P21/c-phase HfO2 with 3.12% of the cation sites taken by V and 1.56% of the anion sites taken by N, stress-free, one quasi-random Hf31VO63N cell | r2SCAN+rVV10 (remark: not checked against measurements) | energy relative to the polar orthorhombic Pca2_1 phase -45.1 meV per formula unit
a-InGaZnO4 cooled at a rate of 270 × 10¹² K/s, Zn atom (neighbours O at 1.83, 1.86 and 2.00 Å; nearest metal Ga at 3.02 Å; 4.0 Å from the defect) at an O vacancy (charge +1; the missing O was bonded to 1 Ga and 2 Zn; nearest metals Ga at 1.6 Å, Zn at 2.0 Å, Zn at 2.4 Å, Ga at 2.7 Å and Ga at 2.7 Å) | LAK on r2SCAN geometries (remark: not checked against measurements; a learned potential made the glass; the isotropic part lacks core polarization; this form is never the stable one in HSE06) | a_iso(⁶⁷Zn) 21.1 MHz | smallest-magnitude principal component of the zinc-67 hyperfine interaction 20.6 MHz | ⁶⁷Zn hyperfine tensor eigenvalue of second-largest magnitude 20.9 MHz | ⁶⁷Zn HFC tensor principal value of greatest magnitude 21.8 MHz